Q: What does GGA-PBEsol give for hexagonal N6 Ti1 W5 [P-6m2]?
A: The intrinsic resistivity at 300 K is 63.9 uOhm cm.

Task: estimate the GGA-PBEsol result for trigonal La2 P1 Pt2 Sb1 [P3m1] (remark: doubtful).
Answer: intrinsic resistivity at 300 K 84.9 uOhm cm